Calculated properties

According to DFT (r2SCAN), Ca2Pd3PtAs4 [P-4m2] has a 4d-projected electron count per Pd site in the occupied bands of 9.2, a mean energy of the filled palladium 4d states measured from the Fermi level of -3.62 eV, a 5d-projected electron count per Pt site in the occupied bands of 9.0, a mean energy of the filled platinum 5d states measured from the Fermi level of -3.52 eV, a 4s-projected electron count per As site in the occupied bands of 1.7 and a mean energy of the filled arsenic 4s states measured from the Fermi level of -11.46 eV.
According to DFT (r2SCAN), SrAg [Pnma] has a DOS(E_F) of 0.52 per eV per atom.
According to DFT (r2SCAN), Sc2ZrRu2 [Cmmm] has an ε″ (interband, 3 eV) of 17 and an ε″ (interband, 5 eV) of 11.
At the r2SCAN + SOC level, ordered K0.5Na1.5AuSb [Pm] shows a VB spin splitting of 0.00 meV, a conduction band spin-splitting energy of 12 meV and a SOC-induced spin-splitting parameter α (conduction band) of 0.54 eV Å.